Computed values

We ran r2SCAN+rVV10 with HSE06 band edges on a magnesium dopant on an yttrium site in LaYTe3 [Cmcm, no. 63] (at the chemical potential limit most favorable to the defect) and found that its defect formation energy at mid-gap is 0.38 eV.